{"formula": "Sc3Ru2NiSn3 intermetallic", "sg": "P-62m", "xc": "HSE", "calculated energy gap [eV]": 0.00}
{"formula": "niobium tin sulfide NbSn3S8", "sg": "C2/m", "case": "2D sheet, number of layers: 2", "xc": "optB88-vdW", "remark": "doubtful: the cells may differ in a second way, such as a distortion that only some of them made, so their differences needn't come from the stated change", "WF [eV]": 6.18}